Within r2SCAN meta-GGA, La2Pd3Zn (#69) is found to have an absorptive part of the interband relative permittivity at 3 eV of 13 and an absorptive part of the interband relative permittivity at 5 eV of 5.7.
Within r2SCAN meta-GGA, VMnPd4 (#47) is found to have a compression modulus of 162 GPa.
Within r2SCAN meta-GGA, PdCrO4 (#109) is found to have a lightness in the CIE L*a*b* color space of 61, an a* coordinate in CIELAB color space of 6, a b* of -3 and a C* value in CIELAB color space of 7.
Within r2SCAN+rVV10, Na6MgBr6Cl2 (#225) is found to have a ⟨q_Bader⟩(Na) of 0.87 e, a ⟨q_Bader⟩(Mg) of 1.72 e, a ⟨q_Bader⟩(Br) of -0.86 e and a ⟨q_Bader⟩(Cl) of -0.89 e.
Ba2GaAl3 (#25) was studied in r2SCAN meta-GGA, where its shear modulus μ equals 27.8 GPa, its modulus of elasticity equals 67.2 GPa, its negative ratio of transverse to axial strain equals 0.21, its density equals 3.84 g/cm3, its B equals 37.7 GPa and its universal anisotropy index A^U equals 0.19.
Zr2SnSb3 (#115) was studied in r2SCAN meta-GGA, where its average volume of zirconium atoms by Bader partitioning equals 16.0 Å^3, its average volume of tin atoms by Bader partitioning equals 24.1 Å^3 and its average volume of antimony atoms by Bader partitioning equals 29.7 Å^3.
Sc2Cr3Ge4 (P21/c) was studied in r2SCAN meta-GGA, where its net spin moment equals 0.00 μ_B/atom.
Within r2SCAN+rVV10 shifted to the HSE06 gap, C10H14CuN4O12 (#2) is found to have an optical absorption edge at 1 μm⁻¹ (direct transitions only) of 5.42 eV, a calculated onset energy in excess of the band gap E_g of 1.15 eV, an optical absorption edge at 10 μm⁻¹ (direct transitions only) of 5.79 eV, an optical absorption coefficient for vertical transitions at a wavelength of 589 nm of 0.00 per μm and an ideal solar cell efficiency for a 0.5 μm thick absorber with direct absorption only of 0.0 %.
Within r2SCAN meta-GGA, Ca3Co4Ga2 (#12) is found to have a calculated energy band gap of 0.00 eV.
Within r2SCAN meta-GGA, Ca3Zn9In2 (#71) is found to have a shear modulus μ of 30.4 GPa, a modulus of elasticity of 77.9 GPa, a negative ratio of transverse to axial strain of 0.28, a density of 5.72 g/cm3, a B of 58.5 GPa and a universal anisotropy index A^U of 1.4.
Bi3Mg2Sb3O14 (#166) was studied in r2SCAN meta-GGA, where its shear modulus μ equals 88.0 GPa, its modulus of elasticity equals 224 GPa, its negative ratio of transverse to axial strain equals 0.27, its density equals 7.49 g/cm3, its B equals 165 GPa and its universal anisotropy index A^U equals 0.02.
The 119Sn Mössbauer spectrum of Ni5SnTe2 (I4/mmm) was studied in r2SCAN+rVV10, where its isomer shift at Sn nuclei (CaSnO3 or SnO2 standard) equals 1.33 mm/s, its Mössbauer quadrupole splitting of tin equals 0.24 mm/s, its electric field gradient V_zz at Sn equals -2.85 ×10²¹ V/m² and its asymmetry parameter of the electric field gradient at Sn equals 0.00.